DFT results

monoclinic W<sub>3</sub>MoSe<sub>5</sub>Te<sub>3</sub> (Pm), sheared by +3.6% between the [010] and [001] axes; PBE+D3(BJ) (remark: doubtful); hole mass (harmonic mean over directions): 1.206 m_e
orthorhombic tridymite (SiO2) (C2221), +1% uniaxial strain along [100]; r²SCAN (remark: doubtful); hole mass (harmonic mean over directions): 2.235 m_e
cubic KCaHfNbO<sub>6</sub> (F-43m); GGA-PBEsol (remark: doubtful); hole mass (harmonic mean over directions): 1.395 m_e
tetragonal HgZnSe<sub>2</sub> (mercury zinc selenide) (P-4m2); r2SCAN+D3(BJ); hole mass (harmonic mean over directions): 0.105 m_e; energy relative to the P-3m1 structure: -143.6 meV/atom
trigonal SnPtS<sub>4</sub> (tin platinum sulfide) (P-3m1); r2SCAN+rVV10; hole mass (harmonic mean over directions): 1.172 m_e
YSc2Ga2N5 (R3m); GGA-PBE; hole mass (harmonic mean over directions): 0.665 m_e
monoclinic WTeMo<sub>2</sub>O<sub>12</sub> (Cm), ε<sub>biax</sub> = -1.5% in the (001) plane; GGA-PBEsol (remark: doubtful); hole mass (harmonic mean over directions): 1.550 m_e; energy relative to the unstrained cell: 8.497 meV/atom
trigonal HfZrSn<sub>2</sub>S<sub>8</sub> (hafnium zirconium tin sulfide) (P3m1); PBE+D3(BJ); hole mass (harmonic mean over directions): 0.829 m_e; shear modulus (Hill average): 22.95 GPa; Young's modulus (Hill average): 57.10 GPa; elastic constant C11: 132.9 GPa; elastic constant C12: 30.20 GPa
monoclinic GaBAl<sub>4</sub>N<sub>6</sub> (Cm); LAK; hole mass (harmonic mean over directions): 0.819 m_e
HfWO5 (C2), +3.6% biaxial strain in the (100) plane, other dimensions held; SCAN (remark: doubtful); hole mass (harmonic mean over directions): 3.064 m_e
tetragonal SrAl<sub>2</sub>HfO<sub>6</sub> (strontium aluminum hafnium oxide) (P4/mmm); GGA-PBEsol (remark: doubtful); hole mass (harmonic mean over directions): 0.830 m_e
trigonal Zn<sub>4</sub>SSe<sub>2</sub>Te (P3m1); PW91; hole mass (harmonic mean over directions): 0.262 m_e
hexagonal cadmium selenide, ε<sub>biax</sub> = -2.4% in the (0001) plane; r²SCAN; hole mass (harmonic mean over directions): 0.266 m_e; energy relative to the unstrained cell: 9.354 meV/atom; mean in-plane stress, positive in tension: -2.059 GPa; vs measured: unstrained CdSe (P63mc): hole mass = 0.6 m_e (density-of-states)
rhombohedral Al<sub>7</sub>P<sub>2</sub>As<sub>5</sub> (R3m), ε<sub>biax</sub> = +0.5% in the (0001) plane; LDA; hole mass (harmonic mean over directions): 0.252 m_e
cubic tungsten trioxide (Pm-3m), [001] axis strained uniaxially by -1.5%; GGA-PBEsol (remark: doubtful); hole mass (harmonic mean over directions): 1.691 m_e
GaAlO3 (I4/mcm); LDA; hole mass (harmonic mean over directions): 1.332 m_e